{"compound": "underdense amorphous InGaZnO₄ of density 4.75 g/cm³", "system": "O atom (bonded to 3 In; 3.88 Å from the defect) at an O vacancy holding two H (charge 0; as two H on metals; the missing O was bonded to 2 In and 1 Ga; nearest metals Ga at 1.9 Å, In at 2.3 Å, In at 2.3 Å, In at 3.5 Å and Zn at 4.0 Å)", "method": "HSE06 on r2SCAN geometries", "remark": "such values missed their lab check; a learned potential made the glass", "NQCC C_Q for ¹⁷O [MHz]": 4.29}
{"compound": "B in place of one Ru atom 3.0 Å below the Ru(10-10) surface", "method": "BEEF-vdW on rescaled rev-vdW-DF2 geometries", "remark": "the same calculation in rev-vdW-DF2 missed its lab check on pure metals", "substitution energy of B for Ru (B referenced to gas-phase BH₃ minus 3/2 H₂, Ru to solid Ru) [eV]": 1.11, "ΔE_seg (this site minus the equivalent site at 4.6 Å depth) [eV]": 0.02}